{"formula": "cubic Y2O3", "sg": "Ia-3", "case": "neutral Li interstitial, 40-atom cell, Y-rich", "xc": "SevenNet-l3i5+D3(BJ) (machine-learned potential)", "ΔEf [eV]": 0.27}
{"formula": "LaI2", "sg": "I4/mmm", "xc": "r²SCAN+rVV10", "N(E) within ~0.2 eV of EF [states/eV per atom]": 0.365, "Fermi velocity averaged over the Fermi surface [10⁵ m/s]": 4.727}
{"formula": "C15 ZrV2", "sg": "Fd-3m", "case": "Ta(V), doped with 25% tantalum", "xc": "PBE", "remark": "doubtful", "N(E) within ~0.4 eV of EF [states/eV per atom]": 1.798}
{"formula": "HfZrPtS6", "case": "freestanding sheet", "xc": "r²SCAN", "E_vac − E_CBM [eV]": 4.98}
{"formula": "WMoSe2Te2", "sg": "P-6m2", "case": "Sb substituting for Se, 1 in 8", "xc": "LDA", "remark": "doubtful: it includes the strain energy of another functional's geometry", "ΔE_sub [eV]": 1.58}
{"formula": "(11-20)-oriented PbHgS2 surface", "sg": "R3m", "case": "8.2-Å-thick slab", "xc": "HSE06@PBE", "calculated minimum direct energy gap [eV]": 2.366}
{"formula": "AgCuAl2", "sg": "P4mm", "xc": "PBE+D3(BJ)", "N(E) within ~0.2 eV of EF [states/eV per atom]": 0.370}
{"formula": "willemite-II Si3N4", "case": "Vac(N)⁰, 28-atom cell, N-rich growth conditions", "xc": "PBEsol", "ΔEf [eV]": 5.44}